Calculated properties

## 2H-MoTe2 [#194], chromium interstitial (Cr(i))
r2SCAN+rVV10 results
distance between Cr and its nearest neighbor Mo in the +1 charge state: 2.37 Å
distance between Cr and its nearest neighbor Mo in the -1 charge state: 2.40 Å